Computed values

Task: estimate the HSE06 result for an O vacancy holding one H (charge 0; as H on metal; the missing O was bonded to 3 Ga; nearest metals Ga at 1.8 Å, Ga at 1.9 Å, Ga at 2.3 Å, Zn at 3.1 Å and Zn at 3.2 Å) in gallium zinc oxide (amorphous, 1 Ga per 1 Zn) (remark: not checked against measurements; a learned potential made the glass).
Answer: energy relative to the mean of the two neighbouring charge states (positive if this form is never stable) 1.55 eV

Task: estimate the r²SCAN+rVV10 on rev-vdW-DF2 geometries result for an ordered monolayer of the phosphonic acid C11H26NO3P (R-PO(OH)2 → RPO3H* + ½ H2, R = 11-aminoundecyl) on bare (0001)-oriented ruthenium surface (remark: this kind of calculation missed its lab check).
Answer: packing density with the lowest energy per molecule (out of 3.17, 3.97 and 4.54) 4.54 molecules/nm²

Q: What does PBE0-D3(BJ)//ωB97X-D3(BJ) give for gaseous InMe3(SMe2) (name: (dimethyl sulfide)trimethylindium) (remark: not checked against measurements; the ion is at best metastable)?
A: The anion vertical detachment energy (the anion is in loosely held pieces) is 1.14 eV.

Task: estimate the harmonic transition-state theory on r²SCAN+rVV10//rev-vdW-DF2 result for the reaction MoO2F2* → MoO2F* + F* on Mo(110) (remark: the same calculation in rev-vdW-DF2 missed its lab check on barriers; the saddle has no imaginary mode on a rigid slab; it probably has a faster way to split).
Answer: log10 of the forward rate constant in s⁻¹ (200 °C) 8.5, log10 of the forward rate constant in s⁻¹ (300 °C) 9.3, log10 of the forward rate constant in s⁻¹ (400 °C) 9.9, log10 of the backward rate constant in s⁻¹ (300 °C, per site at unit coverages) 5.4 and log10 of the reaction probability per collision from the gas (300 °C) 0.0

Q: What does harmonic transition-state theory on RPBE//rev-vdW-DF2 give for Al(CH₃CH(CH₂)CH₃)3* + Ti(CH₃)Cl₃* → Al(CH₃CH(CH₂)CH₃)3Cl* + Ti(CH₃)Cl₂* on the Al-terminated γ-TiAl(110) surface (remark: the saddle is only one stage's, and another may be higher; DFT didn't follow the whole path)?
A: The log10 of the forward rate constant in s⁻¹ (200 °C, per site at unit coverages) is 12.8, the log10 of the forward rate constant in s⁻¹ (300 °C, per site at unit coverages) is 13.1 and the log10 of the forward rate constant in s⁻¹ (400 °C, per site at unit coverages) is 13.1.

Q: What does r²SCAN with semicore states give for an O atom (bonded to 3 Ga at 1.82 to 2.05 Å) in amorphous Ga₂O₃ (a-Ga₂O₃) (no defects, quench #4) (remark: such values missed their lab check; a learned potential made the glass)?
A: The quadrupole coupling C_Q of ¹⁷O is 6.38 MHz.

Q: What does HSE06 on r²SCAN geometries give for an O atom (bonded to 3 In at 2.03 to 2.17 Å) in indium zinc oxide (amorphous, 1 In per 1 Zn) (no defects, quench #1) (remark: such values missed their lab check; a learned potential made the glass)?
A: The quadrupole coupling C_Q of ¹⁷O is 6.47 MHz.

Q: What does r²SCAN give for N-substituted o-ZrO₂ (Pca2₁, polar) with N on 3.12% of anion sites and compensating vacancies on 1.56% of O sites (Zr₃₂O₆₁N₂ supercell, +2% biaxial strain in the (001) film plane, monodomain, long axis in direction 1 and fluorite-referenced polarization in direction 3) (remark: not checked against measurements)?
A: The elastic constant C11 is 233 GPa, the elastic constant C22 is 354 GPa, the elastic constant C33 is 356 GPa, the elastic constant C23 is 110 GPa, the elastic constant C13 is 68 GPa and the elastic constant C12 is 68 GPa.

Task: estimate the r²SCAN-D4//rev-vdW-DF2 result for the sublimation 1/2 Al2(C4H11N2)2(Me)4(s) → AlC6H17N2(g) (C4H11N2 has SMILES CC(C)(C)N[NH-]) (molecular crystal, space group Pca21, 4 formula units per primitive cell, hypothetical packing copied from the Ga analogue, an ordered model of a disordered crystal) (remark: the same calculation in rev-vdW-DF2 missed its lab check on differences between like compounds).
Answer: static sublimation energy (no vibrations) 153.8 kJ/mol and sublimation enthalpy at 298 K (estimated as the static energy minus 2RT) 148.8 kJ/mol

Q: What does r²SCAN+rVV10 give for P42/nmc-phase ZrO₂ with 1.56% O-site vacancies left uncompensated (pseudomorphic to the polar phase's (111) plane biaxially strained by +2%, adopting its own minimum-energy orientation, Zr₃₂O₆₃ cell)?
A: The density is 5.956 g/cm³ and the effective polar phonon frequency is 171 cm-1.

Q: What does r²SCAN+rVV10 give for polar orthorhombic ZrO₂ (space group Pca2_1) with 3.12% of the cations replaced by In and 3.12% by Ta (0 GPa, one Zr₃₀InTaO₆₄ quasirandom supercell, lowest of the unconstrained ferroelectric switching paths found, 32 formula units)?
A: The volume per cation site (at the transition state) is 33.91 Å³ and the calculated band gap (at the transition state) is 4.4 eV.

Task: estimate the r²SCAN+rVV10//rev-vdW-DF2 result for loss of one Br atom from adsorbed SiBrI₂ to the surface, forming SiI₂* and Br*, on Si-terminated TiSi₂ (C54) (111) (remark: not checked against measurements).
Answer: reaction energy (each species adsorbed separately) -0.08 eV